DFT results

[DFT (r2SCAN)] Ru3Si [P4/mmm]: free-carrier plasma frequency = 5.86 eV, root-mean-square Fermi velocity = 5.28 ×10⁵ m/s, interconnect figure of merit ρλ = 8.35 ×10⁻¹⁶ Ω m², lowest free-carrier plasma energy = 4.93 eV, maximum plasma frequency = 6.28 eV, best-axis ρλ = 7.36 ×10⁻¹⁶ Ω m²
[DFT (r2SCAN)] InRu4Zr3 [R-3m]: free-carrier plasma frequency = 4.04 eV, root-mean-square Fermi velocity = 4.78 ×10⁵ m/s, interconnect figure of merit ρλ = 16.2 ×10⁻¹⁶ Ω m², lowest free-carrier plasma energy = 3.94 eV, maximum plasma frequency = 4.23 eV, best-axis ρλ = 14.6 ×10⁻¹⁶ Ω m²
[r2SCAN+rVV10] In2Na2As3 [C2/m]: free-carrier plasma frequency = 0.89 eV, root-mean-square Fermi velocity = 2.27 ×10⁵ m/s, interconnect figure of merit ρλ = 171 ×10⁻¹⁶ Ω m², lowest free-carrier plasma energy = 0.25 eV, maximum plasma frequency = 1.30 eV, best-axis ρλ = 79.4 ×10⁻¹⁶ Ω m²
[DFT (r2SCAN)] Pa2OsSi2 [Immm]: free-carrier plasma frequency = 3.82 eV, root-mean-square Fermi velocity = 3.13 ×10⁵ m/s, interconnect figure of merit ρλ = 11.9 ×10⁻¹⁶ Ω m², lowest free-carrier plasma energy = 2.91 eV, maximum plasma frequency = 4.83 eV, best-axis ρλ = 8.04 ×10⁻¹⁶ Ω m²
[DFT (r2SCAN)] Ag6SbO6 [P-31c]: free-carrier plasma frequency = 1.07 eV, root-mean-square Fermi velocity = 1.43 ×10⁵ m/s, interconnect figure of merit ρλ = 66.9 ×10⁻¹⁶ Ω m², lowest free-carrier plasma energy = 0.96 eV, maximum plasma frequency = 1.12 eV, best-axis ρλ = 62.2 ×10⁻¹⁶ Ω m²
[DFT (r2SCAN)] SrIrGe2Si [I4mm]: free-carrier plasma frequency = 4.36 eV, root-mean-square Fermi velocity = 6.60 ×10⁵ m/s, interconnect figure of merit ρλ = 18.0 ×10⁻¹⁶ Ω m², lowest free-carrier plasma energy = 3.97 eV, maximum plasma frequency = 5.05 eV, best-axis ρλ = 13.0 ×10⁻¹⁶ Ω m²
[DFT (r2SCAN)] MgTi2In3 [P4/mmm]: free-carrier plasma frequency = 3.29 eV, root-mean-square Fermi velocity = 4.08 ×10⁵ m/s, interconnect figure of merit ρλ = 20.0 ×10⁻¹⁶ Ω m², lowest free-carrier plasma energy = 2.46 eV, maximum plasma frequency = 3.64 eV, best-axis ρλ = 15.9 ×10⁻¹⁶ Ω m²
[DFT (r2SCAN)] GaAu2Mg3Y3 [P-62m]: free-carrier plasma frequency = 3.63 eV, root-mean-square Fermi velocity = 4.23 ×10⁵ m/s, interconnect figure of merit ρλ = 17.5 ×10⁻¹⁶ Ω m², lowest free-carrier plasma energy = 2.63 eV, maximum plasma frequency = 5.08 eV, best-axis ρλ = 9.87 ×10⁻¹⁶ Ω m²
[DFT (r2SCAN)] Au6PtPd [P4/mmm]: free-carrier plasma frequency = 6.85 eV, root-mean-square Fermi velocity = 9.48 ×10⁵ m/s, interconnect figure of merit ρλ = 10.5 ×10⁻¹⁶ Ω m², lowest free-carrier plasma energy = 6.77 eV, maximum plasma frequency = 7.00 eV, best-axis ρλ = 9.81 ×10⁻¹⁶ Ω m²
[DFT (r2SCAN)] GaAu8Mg2 [Immm]: free-carrier plasma frequency = 6.47 eV, root-mean-square Fermi velocity = 10.6 ×10⁵ m/s, interconnect figure of merit ρλ = 12.9 ×10⁻¹⁶ Ω m², lowest free-carrier plasma energy = 5.41 eV, maximum plasma frequency = 7.26 eV, best-axis ρλ = 10.4 ×10⁻¹⁶ Ω m²
[DFT (r2SCAN)] Ru4MnTa3 [Pmmm]: free-carrier plasma frequency = 3.25 eV, root-mean-square Fermi velocity = 3.97 ×10⁵ m/s, interconnect figure of merit ρλ = 20.7 ×10⁻¹⁶ Ω m², lowest free-carrier plasma energy = 1.72 eV, maximum plasma frequency = 4.01 eV, best-axis ρλ = 13.5 ×10⁻¹⁶ Ω m²
[r2SCAN+rVV10] InSbTe2 [R3m]: free-carrier plasma frequency = 0.85 eV, root-mean-square Fermi velocity = 4.37 ×10⁵ m/s, interconnect figure of merit ρλ = 326 ×10⁻¹⁶ Ω m², lowest free-carrier plasma energy = 0.84 eV, maximum plasma frequency = 0.86 eV, best-axis ρλ = 277 ×10⁻¹⁶ Ω m²
[DFT (r2SCAN)] InZn3Pd4Ba2 [P-4m2]: free-carrier plasma frequency = 3.74 eV, root-mean-square Fermi velocity = 4.97 ×10⁵ m/s, interconnect figure of merit ρλ = 19.6 ×10⁻¹⁶ Ω m², lowest free-carrier plasma energy = 2.82 eV, maximum plasma frequency = 4.13 eV, best-axis ρλ = 16.4 ×10⁻¹⁶ Ω m²
[DFT (r2SCAN)] Sc6C2SeS3 [C2/m]: free-carrier plasma frequency = 3.18 eV, root-mean-square Fermi velocity = 4.44 ×10⁵ m/s, interconnect figure of merit ρλ = 22.7 ×10⁻¹⁶ Ω m², lowest free-carrier plasma energy = 2.66 eV, maximum plasma frequency = 3.73 eV, best-axis ρλ = 17.1 ×10⁻¹⁶ Ω m²
[DFT (r2SCAN)] Sr8Ir2In [C2/m]: free-carrier plasma frequency = 2.06 eV, root-mean-square Fermi velocity = 2.80 ×10⁵ m/s, interconnect figure of merit ρλ = 35.6 ×10⁻¹⁶ Ω m², lowest free-carrier plasma energy = 1.92 eV, maximum plasma frequency = 2.23 eV, best-axis ρλ = 31.2 ×10⁻¹⁶ Ω m²
[DFT (r2SCAN)] CoScAs [P-62m]: free-carrier plasma frequency = 1.56 eV, root-mean-square Fermi velocity = 2.97 ×10⁵ m/s, interconnect figure of merit ρλ = 61.6 ×10⁻¹⁶ Ω m², lowest free-carrier plasma energy = 1.40 eV, maximum plasma frequency = 1.83 eV, best-axis ρλ = 46.2 ×10⁻¹⁶ Ω m²
[DFT (r2SCAN)] Mg9LaCa2 [R-3m]: free-carrier plasma frequency = 3.52 eV, root-mean-square Fermi velocity = 4.57 ×10⁵ m/s, interconnect figure of merit ρλ = 19.5 ×10⁻¹⁶ Ω m², lowest free-carrier plasma energy = 3.46 eV, maximum plasma frequency = 3.63 eV, best-axis ρλ = 17.9 ×10⁻¹⁶ Ω m²
[r2SCAN+U] MgNiRhO4 [Imma]: free-carrier plasma frequency = 1.32 eV, root-mean-square Fermi velocity = 1.27 ×10⁵ m/s, interconnect figure of merit ρλ = 40.3 ×10⁻¹⁶ Ω m², lowest free-carrier plasma energy = 1.21 eV, maximum plasma frequency = 1.47 eV, best-axis ρλ = 36.5 ×10⁻¹⁶ Ω m²
[DFT (r2SCAN)] Sc2MgAl9 [P4/mmm]: free-carrier plasma frequency = 5.48 eV, root-mean-square Fermi velocity = 7.39 ×10⁵ m/s, interconnect figure of merit ρλ = 13.3 ×10⁻¹⁶ Ω m², lowest free-carrier plasma energy = 5.11 eV, maximum plasma frequency = 5.65 eV, best-axis ρλ = 12.7 ×10⁻¹⁶ Ω m²
[DFT (r2SCAN)] Sn3Rh4Mg [I4/mmm]: free-carrier plasma frequency = 4.89 eV, root-mean-square Fermi velocity = 5.89 ×10⁵ m/s, interconnect figure of merit ρλ = 13.7 ×10⁻¹⁶ Ω m², lowest free-carrier plasma energy = 4.21 eV, maximum plasma frequency = 6.03 eV, best-axis ρλ = 10.6 ×10⁻¹⁶ Ω m²
[DFT (r2SCAN)] Al4BeSc5 [P4/mmm]: free-carrier plasma frequency = 3.15 eV, root-mean-square Fermi velocity = 4.35 ×10⁵ m/s, interconnect figure of merit ρλ = 23.3 ×10⁻¹⁶ Ω m², lowest free-carrier plasma energy = 2.46 eV, maximum plasma frequency = 3.44 eV, best-axis ρλ = 20.7 ×10⁻¹⁶ Ω m²
[DFT (r2SCAN)] Al3Ir2Sr2 [C2/m]: free-carrier plasma frequency = 3.13 eV, root-mean-square Fermi velocity = 4.07 ×10⁵ m/s, interconnect figure of merit ρλ = 22.1 ×10⁻¹⁶ Ω m², lowest free-carrier plasma energy = 2.09 eV, maximum plasma frequency = 3.99 eV, best-axis ρλ = 15.2 ×10⁻¹⁶ Ω m²
[DFT (r2SCAN)] In5Cu7Zr [Imm2]: free-carrier plasma frequency = 4.41 eV, root-mean-square Fermi velocity = 6.34 ×10⁵ m/s, interconnect figure of merit ρλ = 17.0 ×10⁻¹⁶ Ω m², lowest free-carrier plasma energy = 3.97 eV, maximum plasma frequency = 5.04 eV, best-axis ρλ = 13.4 ×10⁻¹⁶ Ω m²
[DFT (r2SCAN)] Fe2Mn [Cmcm]: free-carrier plasma frequency = 2.53 eV, root-mean-square Fermi velocity = 3.37 ×10⁵ m/s, interconnect figure of merit ρλ = 31.6 ×10⁻¹⁶ Ω m², lowest free-carrier plasma energy = 1.42 eV, maximum plasma frequency = 3.02 eV, best-axis ρλ = 22.5 ×10⁻¹⁶ Ω m²